DFT results

formula; space group; method; remark; E_f [eV/atom]
CuO₂Tl; P4̄m2; MACE-MPA-0 (machine-learned potential); -; -0.63
HgKRbSb; F4̄3m; PET-OMAD-S (machine-learned potential); -; -0.27
CoNbRh₂; Ama2; DFT-r2SCAN; -; -0.35
BaGaLiPd; R3m; optPBE-vdW; -; -0.53
Ru₂Si; Fm3̄m; DFT-HSE06; doubtful: it includes the strain energy of another functional's geometry; -0.14
Hf2Si3C2Ge3; R3m; MS2; doubtful: it includes the strain energy of another functional's geometry; 0.27
LiCa5Zn5Sn; Imm2; MACE-MPA-0 (machine-learned potential); -; -0.28
AlIrRh; Fmmm; DFT-r2SCAN; doubtful: it includes the strain energy of another functional's geometry; -0.35
Ca₃S₄SeSr₃Te; C2; DFT-HSE06; -; -2.18
BGaN₂; Pmma; DFT (LDA); doubtful: it includes the strain energy of another functional's geometry; -0.86
TiTa3C2; C2/m; SCAN; doubtful: it includes the strain energy of another functional's geometry; -0.67
Sr3Sc2TiO9; P-3m1; SevenNet-0 (machine-learned potential); -; -2.95
SrCu5Te6; C2/m; AM05; doubtful: it includes the strain energy of another functional's geometry; -0.07
Br₈CdCu₄Hg; Amm2; DFT-HSE06; -; -0.67
Al₅TiZn₂; C2/m; MACE-MPA-0 (machine-learned potential); doubtful; -0.18
As₃Ca₂Pd₄Sb; P4̄m2; PET-OMat-S (machine-learned potential); -; -0.71
Fe₄MoV₅; P4/mmm; DFT-PBEsol; -; -0.14
BaFGaO₄Pb₂; I4/mcm; SevenNet-l3i5+D3(BJ) (machine-learned potential); -; -1.95
Au₄La₃Pb₄Y; C2/m; BEEF-vdW; -; -0.59
delafossite CuInO2; R-3m; DFT-PBEsol; -; -1.19
Cd₃PbTe₄; R3m; PET-OMAD-S (machine-learned potential); -; -0.30
Ag4IrCu3; C2/m; DFT-PBEsol; -; 0.23
AgO₃Y; R3̄c; WC; -; -1.69
CTeV₂; P6₃/mmc; DFT-r2SCAN; -; -0.34